{"compound": "MgRb2HF3 (100)", "space_group": "Immm, No. 71", "system": "8.1 Å thick film", "method": "PBEsol", "surface energy [J/m2]": 0.4}
{"compound": "Pb2CN2BrCl", "space_group": "Cm, No. 8", "method": "GLLB-SC", "hole mass (harmonic mean over directions) [m_e]": 0.713}
{"compound": "Cs2SeS2", "space_group": "Cmc2_1, No. 36", "system": "neutral V_Cs defect (site 1 of 2), 40 atoms per supercell", "method": "r2SCAN", "net spin moment of the cell [μB]": 1, "largest spin moment on one atom [μB]": 0.097}
{"compound": "vanadium ruthenium oxide (VRuO3)", "space_group": "P-1, No. 2", "system": "(010) surface, 16.9 Å thick film", "method": "PBEsol", "density of states within about 0.2 eV of the Fermi level [states/eV per atom]": 0.485, "spin polarisation near the Fermi level [%]": 37.34, "largest spin moment on one atom [μB]": 1.021}